[r²SCAN+U+rVV10] WMo2Br12 [P-31m]: ΔEf = -0.67 eV per atom
[r²SCAN] orthorhombic MgPd3 [#59]: ΔEf = -0.46 eV per atom
[r²SCAN] monoclinic Li3CrV2Se6 [#12]: ΔEf = -1.13 eV per atom
[r²SCAN] tetragonal SrY4Au5 [#123]: ΔEf = -0.89 eV per atom
[r²SCAN] monoclinic Pd4Au5Bi [#12]: ΔEf = -0.06 eV per atom
[r²SCAN] orthorhombic Sc5In [#65]: ΔEf = -0.21 eV per atom
[r²SCAN] orthorhombic Li5AsS4Br2 [#38]: ΔEf = -1.19 eV per atom
[r²SCAN] orthorhombic MnPt2Cu5 [#55]: ΔEf = -0.25 eV per atom